Formula	Space group	System	Theory	Bandgap from single-shot GW on top of r²SCAN+U with SOC [eV]	CBM spin splitting (G0W0+SOC, r²SCAN+U starting point) [eV]
ScV$_{2}$O$_{6}$	#8	start: r²SCAN+U	G₀W₀@r²SCAN+U with spin-orbit coupling	1.38	0.06
Cu$_{3}$FeRh$_{4}$O$_{9}$	#187	start: r²SCAN+U	G₀W₀@r²SCAN+U with spin-orbit coupling	1.37	0.00